| formula | case | functional | remark | result |
|---|---|---|---|---|
| the reaction CHCHCCHCHCHCCH* → CHCCHCHCHCCH* + CH* on Rh(100) | - | harmonic transition-state theory on optB88-vdW//rev-vdW-DF2 | the same calculation in rev-vdW-DF2 missed its lab check on barriers | log10 of the forward rate constant in s⁻¹ at 200 °C 0.7; log10 of the forward rate constant in s⁻¹ at 300 °C 3.0; log10 of the forward rate constant in s⁻¹ at 400 °C 4.6; 300 °C reverse rate constant per site at unit coverages, log10(k/s⁻¹) -2.1 |
| CHC(CF3)O* → CC(CF3)O* + H* on Ir(100) | - | harmonic transition-state theory on RPBE//rev-vdW-DF2 | - | log10 of the forward rate constant in s⁻¹ at 200 °C 5.3; log10 of the forward rate constant in s⁻¹ at 300 °C 6.7; log10 of the forward rate constant in s⁻¹ at 400 °C 7.7; 300 °C reverse rate constant per site at unit coverages, log10(k/s⁻¹) 6.6 |
| the reaction CH3CH2I* → CH3CHI* + H* on Ru(0001) precovered with 3.1 Me-amd per nm² | 1.59 nm² cell, Me-amd: N,N'-dimethylacetamidinate | harmonic transition-state theory on rev-vdW-DF2 | this method missed its lab check on clean surfaces' barriers; the barrier may be too high, as the path starts above the reactants' lowest state; further bonds break past the saddle | log10 of the forward rate constant in s⁻¹ at 200 °C -5.4; log10 of the forward rate constant in s⁻¹ at 300 °C -2.3; log10 of the forward rate constant in s⁻¹ at 400 °C -0.1; 300 °C reverse rate constant per site at unit coverages, log10(k/s⁻¹) 9.5; log10 of the probability of reaction per impinging gas molecule at 300 °C, provided the layer does not block it -13.3 |
| CH3OH* → CH2OH* + H* on EtCp-precovered Mo(110) (2.3 EtCp/nm²) | surface cell area 1.75 nm² | harmonic transition-state theory on r2SCAN+rVV10//rev-vdW-DF2 | the same calculation in rev-vdW-DF2 missed its lab check on clean surfaces' barriers | log10 of the forward rate constant in s⁻¹ at 200 °C 5.0; log10 of the forward rate constant in s⁻¹ at 300 °C 6.1; log10 of the forward rate constant in s⁻¹ at 400 °C 6.9; 300 °C reverse rate constant per site at unit coverages, log10(k/s⁻¹) -1.2 |